Calculated properties

Q: What does optB86b-vdW on r2SCAN geometries give for Ti on Os's site in OsAl [Pm-3m] (remark: not checked against measurements)?
A: The Ti impurity formation energy, referenced to bulk Ti and bulk Os is -0.22 eV.